When Er substituting for Si in zinc blende Ge₀.₅Si₀.₅ (ordered model, charge -1, Er relaxed off the site) is calculated with r2SCAN (remark: rough, as an atom is too loosely held to be harmonic), the k_stretch(Er–Ge) for the 3 nearest Ge neighbouring Er or its starting site is 6.2 eV/Å² and the stretching constant k(Er–Ge) for the 4th nearest Ge among atoms neighboring Er or its starting site is 4.7 eV/Å².